crystal  space group  system  functional  remark  result
cubic Cu  Fm-3m  tantalum atoms randomly occupying copper lattice sites, 2.9 defects per 100 lattice sites  r2SCAN on PBEsol geometries  -  approximate relative contribution of copper to the PDOS at EF 86 %; approximate relative contribution of tantalum to the PDOS at EF 14 %
bare w-ZnO(10-10)  -  N atom (in C2H6N; bonded to 2 C, and to 2 Zn of the surface) of the adsorbed product of the step Zr(NMe2)4 → Zr(NMe2)3* + NMe2*, surface coverage 0.75 nm⁻²  r2SCAN ΔSCF on r2SCAN+rVV10 geometries  its lab check passed, but had no case like this; the product may have lower forms  N 1s BE (vs. E_vac of the adsorbate-free surface, one-point calibration to experiment) 403.13 eV
HfSiO4  I41/amd  F on O's site next to Si on Hf's site, charge 0, C1 symmetry, local vibrational mode: the only one, mainly a stretch of Si-F, in a phonon gap  r²SCAN  its lab check passed, but had no case like this  change in harmonic wavenumber when one silicon-28 atom 1.62 Å from the defect's fluorine is replaced by silicon-30 -10.1 cm^-1
SiH3SiH2SiH2 adsorbed on Co/Si-terminated CoSi(100) precovered with 1.3 iPr-amd per nm²  -  1.56 nm² cell, iPr-amd: N,N'-diisopropylacetamidinate  rev-vdW-DF2  -  closest Si(ads)–Co(surf) contact 2.30 angstrom; d_min(Si_ads-Si_surf) 2.33 angstrom; closest H(ads)–Co(surf) contact 1.53 angstrom; maximum Si-H bond length within the adsorbate 1.83 angstrom; maximum Si-Si bond length within the adsorbate 2.42 angstrom
ZnTe (F-43m) with Cu on 3.12% of the Zn sites (5.6×10²⁰ cm⁻³)  -  periodic array of neutral dopants, at the undoped r2SCAN+rVV10 lattice, no spin-orbit coupling  TASK on r2SCAN geometries  the same calculation in HSE06 missed its lab check  optical band gap widening of the undoped host with the same number of holes in the rigid-band model 0.281 eV; hole optical mass from rigid-band filling of the pure host to the same carrier concentration 0.518 m_0; unscreened intraband plasma energy ħω_p of the dopant-free host with the Fermi level rigidly shifted to the same hole density 1.22 eV
SiO2 film on (1-100)-oriented 4H-SiC  -  Si atom (bonded to 4 C at 1.88 to 1.91 Å; 3.7 Å from the defect's centre; 1.9 Å into the 4H-SiC from the interface) at interstitial H (charge -1; 5.5 Å into the 4H-SiC from the interface) in a stack  PBEsol ΔSCF on HSE06 geometries  atoms' shifts narrowly missed their lab check; one small model of the interface; the frozen core made Si's shifts 12% too large in test molecules  Si 2p CLS vs. the mean BE inside defect-free 4H-SiC -0.17 eV; initial-state part of ΔEB(Si 2p) w.r.t. the mean EB of interior sites in 4H-SiC with the defect absent -0.23 eV; final-state contribution to the Si 2p core-level shift relative to the mean line inside defect-free 4H-SiC 0.06 eV
α-Al2O3  -  defect pair of yttrium on the aluminum site and the oxygen self-interstitial, charge -1, spin 1/2, about C1 symmetry, nucleus: O with 2 Al at 1.85 Å, 1 O at 1.86 Å and 1 Y at 2.18 Å, part of the defect, 1.86 Å from the atom with the most spin  r2SCAN on HSE06 geometries  this charge is never the stable one  quadrupolar coupling constant χ of oxygen-17 -5.51 MHz; atomic spin population (Voronoi partitioning) 0.425 electrons
4H-SiC  P63mc  interstitial iron, 4H polytype, charge +2, atom: Si with 4 C at 1.79 to 1.96 Å and 1 Fe at 2.11 Å, 2.1 Å from the defect  PBEsol ΔSCF on r2SCAN geometries  such values missed their lab check; the frozen core may make Si's shifts 10 to 20% too large  Si 2p binding energy shift with respect to the corresponding site in the pristine bulk 1.15 eV; ΔEB(Si 2p) relative to the perfect-crystal Si site average 1.17 eV